DFT results

optB88-vdW//r2SCAN+rVV10 run on bare ruthenium(0001), reaction Hf(OtBu)4 → C16H35HfO4* + H* (by C-H scission; Hf(OtBu)4 = tetrakis(tert-butoxo)hafnium) at a full inhibitor layer of butylphosphonic acid (bound by BuPO3H2 → PC4H10O3* + ½ H2; 5.7 per nm²), 1.57 nm² cell (remark: not checked against measurements; a surface atom is drawn up, over an unknown barrier; from a constrained structure, not a true saddle; its electronic state is in doubt; the reference layer relaxed to a lower form) finished: transition-state energy (relative to the separated reactants) = 7.78 eV, activation barrier (from the adsorbed state) = 8.88 eV, shift of the transition-state energy by the inhibitor (inhibited less uninhibited surface, each at its best site) = 9.49 eV
HSE06-D3(BJ)//r2SCAN+rVV10 run on methylated amorphous SiO2 (a model of SiOCH), with 2.8 Si-CH3 and 1.4 OH per nm², reaction [C4H9O3P]H* + Ru(EtCp)2 → [C4H9O3P]Ru(EtCp)* + EtCpH (Ru(EtCp)2 = bis(ethylcyclopentadienyl)ruthenium) at a full inhibitor layer of butylphosphonic acid (bound by BuPO3H2 + OH* → PC4H10O3* + H2O; 0.7 per nm²), 1.45 nm² cell (remark: not checked against measurements; one patch of a glass that a learned potential made; the slab may have a lower form) finished: transition-state energy (relative to the separated reactants) = 1.25 eV, activation barrier (from the adsorbed state) = 2.26 eV, reaction energy (from the separated reactants to the adsorbed products) = 0.26 eV, reaction energy (from the separated reactants to the separated products) = 1.53 eV
HSE06-D3(BJ)//r2SCAN+rVV10 run on β-Si3N4(0001) with 6.0 OH/nm² and 6.0 NH/nm², reaction O-[C4H12NSi]* + MoO2Cl2 → O-MoOCl2(O[C4H12NSi])* at a full inhibitor layer of bis(dimethylamino)dimethylsilane (bound by SiMe2(NMe2)2 + H* → SiC4H12N* + C2H7N; 2.0 per nm²), less one molecule per cell,, 1.50 nm² cell (remark: not checked against measurements; the slab has a lower form) finished: transition-state energy (relative to the separated reactants) = 1.54 eV, activation barrier (from the adsorbed state) = 2.58 eV, reaction energy (from the separated reactants to the adsorbed products) = -0.48 eV
r2SCAN+rVV10 run on bare tungsten(110), reaction HfCl4 → HfCl3* + Cl* at a full inhibitor layer of iodoethane (bound by EtI → C2H4* + I* + ½ H2; 2.7 per nm²), less one molecule per cell,, 1.48 nm² cell (remark: not checked against measurements; a lower path may exist; from a constrained structure, not a true saddle; the inhibitors move aside, over an unknown barrier; the reference layer relaxed to a lower form; the top may be a constrained point on the way into the layer) finished: transition-state energy (relative to the separated reactants) = -0.69 eV, shift of the transition-state energy by the inhibitor (inhibited less uninhibited surface, each at its best site) = 2.33 eV
optB88-vdW//r2SCAN+rVV10 run on amorphous Al2O3 surface with an OH density of 7.2 nm⁻², reaction O-H* + MoCl5 → O-MoCl4* + HCl at a full inhibitor layer of trichloro(propyl)silane (bound by Si(nPr)Cl3 + H* → SiC3H7Cl2* + HCl; 2.7 per nm²), less one molecule per cell,, 1.11 nm² cell (remark: not checked against measurements; one patch of a glass that a learned potential made; the slab has a lower form) finished: transition-state energy (relative to the separated reactants) = -0.34 eV, activation barrier (from the adsorbed state) = 1.09 eV, shift of the transition-state energy by the inhibitor (inhibited less uninhibited surface, each at its best site) = 0.88 eV, reaction energy (from the separated reactants to the adsorbed products) = -1.03 eV, reaction energy (from the separated reactants to the separated products) = -0.97 eV